Q: What does rev-vdW-DF2 give for the band of the antisymmetric C-H stretch of CH3 bonded to C (one mode per cell) at the reacting site after the step Hf-O-H* + ZnEt2 → Hf-O-ZnEt* + C2H6 (earlier: HfCl4 binds at O-H and loses Cl as HCl, then H2O replaces the grafted group's Cl with OH, releasing HCl (three times)) on α-cristobalite SiO2(101) with 4.9 single silanols per nm² (1.6 nm² cell) (remark: not checked against measurements; the product may have lower forms)?
A: The infrared intensity (per cell, field normal to the surface) is 12 km/mol.